Computed values

PBEsol ΔSCF on r²SCAN+rVV10 geometries run on uncovered (0001) face of ruthenium, surface Ru atom (bonded to 9 Ru, and to N of the adsorbate; 0.1 Å above the adsorbate-free surface's top heavy atom; one of 4 alike) beside the adsorbed product of the step N2H4 → NH2* + NH2* (N2H4 dissociates at its N-N bond), surface coverage 0.99 nm⁻² (remark: the product may have lower forms) finished: core-level Ru 3d5/2 binding energy (from the Fermi level, calibrated to one measured line) = 279.86 eV, core-level Ru 3d5/2 binding-energy shift (relative to the substrate's own line) = -0.14 eV